Task: estimate the r2SCAN+rVV10 result for an isolated slab with 6 metal-atom layers built from bulk ferroelectric Pca21 Hf0.5Zr0.5O2 in the (010) orientation (P ∥ c, alt. Hf/Zr planes, O swapped for NH on both sides, 2 per side per 27 Å²) (remark: not checked against measurements).
Answer: magnitude of the shear surface stress along the cell's 5.06 Å edge 0.11 N/m